Crystal  Symmetry  Functional  Result
monoclinic CsRbZrO₃  C2/c, monoclinic  r²SCAN  n(O 2p) per atom summed over filled states 5.1; O 2p-band center vs. VBM (occupied states) -1.20 eV
monoclinic CsRbNaI₃  P2₁/m, monoclinic  r2SCAN+rVV10  n(Cs 5p) per atom summed over filled states 6.0; Cs 5p-band center vs. VBM (occupied states) -7.21 eV; n(Rb 4p) per atom summed over filled states 6.0; Rb 4p-band center vs. VBM (occupied states) -9.69 eV; n(I 5p) per atom summed over filled states 5.7; I 5p-band center vs. VBM (occupied states) -0.81 eV
SrPdGa  P-6m2  r²SCAN  n(Pd 4d) per atom summed over filled states 9.4; barycentre of the filled part of the Pd 4d band referenced to the Fermi energy -3.15 eV; n(Ga 4s) per atom summed over filled states 1.5; barycentre of the filled part of the Ga 4s band referenced to the Fermi energy -6.30 eV; n(Ga 4p) per atom summed over filled states 2.4; barycentre of the filled part of the Ga 4p band referenced to the Fermi energy -2.10 eV
tetragonal Eu₅Si₃H  I422, tetragonal  r²SCAN  n(H 1s) per atom summed over filled states 1.1; barycentre of the filled part of the H 1s band referenced to the Fermi energy -4.18 eV